Task: estimate the r2SCAN+rVV10 result for SrSeBr [Cmce].
Answer: Bader volume averaged over Sr sites 18.9 Å3, Bader volume averaged over Se sites 34.4 Å3 and Bader volume averaged over Br sites 37.0 Å3

Q: What does r2SCAN+rVV10 give for monoclinic Ba3La2YTe6 [C2/m]?
A: The average Bader charge of Ba is 1.28 e, the average Bader charge of La is 1.58 e, the average Bader charge of Y is 1.77 e and the average Bader charge of Te is -1.46 e.

Q: What does HSE06 give for trigonal PbHgPuBr6 [P312]?
A: The calculated lowest direct bandgap is 1.00 eV.

Task: estimate the r2SCAN result for triclinic Ca13Pt2 [P-1].
Answer: Pt 5d orbital occupancy per atom 9.6 and centre of gravity of the occupied Pt 5d states with respect to the Fermi energy -3.39 eV

Q: What does r2SCAN give for K4SnSb2F14 [P-1]?
A: The Sb 5s orbital occupancy per atom is 1.6, the antimony 5s band centre (filled states only, valence band top at zero) is -4.93 eV, the Sb 5p orbital occupancy per atom is 1.2, the antimony 5p band centre (filled states only, valence band top at zero) is -3.42 eV, the F 2p orbital occupancy per atom is 5.7 and the fluorine 2p band centre (filled states only, valence band top at zero) is -2.97 eV.

Task: estimate the r2SCAN+rVV10 result for orthorhombic C12H6N2O4Pb [Pmn21].
Answer: calculated SOC-corrected minimum direct gap 2.23 eV

Task: estimate the r2SCAN result for La2MgGaN [P4/mmm].
Answer: PDOS(EF) of lanthanum 5d orbitals per eV per atom of La 0.38, PDOS(EF) of lanthanum 4f orbitals per eV per atom of La 0.044, PDOS(EF) of gallium 4s orbitals per eV per atom of Ga 0.004, PDOS(EF) of gallium 4p orbitals per eV per atom of Ga 0.33 and PDOS(EF) of nitrogen 2p orbitals per eV per atom of N 0.028

Q: What does r2SCAN+U give for trigonal Ba3Fe2ScO9 [P-3m1]?
A: The saturation magnetic polarisation Js is 0.43 T and the electron spin polarisation at εF is 31 %.